DFT results

formula, space group, system, functional, mean atomic volume [Å³/atom]
NbTiMoN₃, "Amm2, no. 38", (001) in-plane biaxial strain of +0.8%, GGA-PBEsol, 10.1